| compound | space group | method | remark | result |
|---|---|---|---|---|
| C14 HfAl2 | P63/mmc | r2SCAN | - | ρλ figure of merit along the worst transport axis 41.0 ×10⁻¹⁶ Ω m² |
| monoclinic C8H9BrN2O | No. 4 | HSE06 | - | computed band gap 4.7 eV |
| monoclinic Y3RuBi | No. 11 | r2SCAN+rVV10 | - | n(Bi 6p) per atom summed over filled states 3.9; barycentre of the filled part of the Bi 6p band referenced to the Fermi energy -2.76 eV |
| tetragonal Y3Fe2B2N3 | No. 139 | r2SCAN | metallic, and in good metals electrons carry most of the heat | ratio of bulk to shear moduli (K/G) 1.44; longitudinal sound velocity 7.30 km s⁻¹; shear sound velocity 4.39 km s⁻¹; average sound speed v_avg 4.86 km s⁻¹; Θ_D 628 K; minimum lattice thermal conductivity 1.7 W m⁻¹ K⁻¹ |
| monoclinic Sc2PtAu6 | No. 12 | r2SCAN | - | mean atomic volume 18 Å3/atom |
| trigonal SrHoInCl6 | No. 163 | r2SCAN+rVV10 | - | first-neighbor distance r(Ho–Cl) 2.63 angstrom; first-neighbor distance r(Sr–Cl) 2.88 angstrom; first-neighbor distance r(In–Cl) 3.15 angstrom |
| tetragonal Ir5ZnGa4 | No. 123 | r2SCAN | - | Im ε_inter at ħω = 3 eV 13; Im ε_inter at ħω = 5 eV 6.8 |
| orthorhombic V6W5Ru | No. 71 | r2SCAN | - | Re ε_r at 633 nm wavelength -2.0; ε_2 at 633 nm 28 |
| trigonal CsLiTiCl6 | No. 149 | HSE06 | - | computed band gap 3.7 eV |
| monoclinic YCuAg | No. 12 | r2SCAN | - | Im ε_inter at ħω = 3 eV 8.5; Im ε_inter at ħω = 5 eV 4.6 |
| orthorhombic In2SnMoO8 | No. 65 | r2SCAN | - | modulus of elasticity in shear 77.7 GPa; Young's modulus E 205 GPa; Poisson ratio 0.32; calculated density 6.43 g/cm^3; bulk modulus 178 GPa; elastic anisotropy index Aᵁ 2.3 |
| orthorhombic BaCaMnS3 | No. 63 | r2SCAN+rVV10 | - | mean Bader basin volume V_Bader of Ba 26.8 Å3; mean Bader basin volume V_Bader of Ca 12.9 Å3; mean Bader basin volume V_Bader of Mn 13.1 Å3; mean Bader basin volume V_Bader of S 31.6 Å3 |
| AgScTe2 | P2/m | r2SCAN+rVV10 | - | n(Te 5p) per atom summed over filled states 4.7; band center ε_5p − E_VBM of occupied Te states -2.80 eV |
| tetragonal La2SbP | No. 123 | r2SCAN+rVV10 | - | Re ε_r at 633 nm wavelength 7.9; ε_2 at 633 nm 8.6 |
| monoclinic CsRbNiCl4 | No. 11 | r2SCAN+U+rVV10 | - | hole effective mass at 7° from [101] 2.7 m_e; hole effective mass at 15° from [10−1] 8.6 m_e |
| orthorhombic Mg6In5Bi | No. 71 | r2SCAN | - | In 5s partial density of states at the Fermi level per eV per In atom 0.11; In 5p partial density of states at the Fermi level per eV per In atom 0.41; Bi 6s partial density of states at the Fermi level per eV per Bi atom 0.035; Bi 6p partial density of states at the Fermi level per eV per Bi atom 0.40 |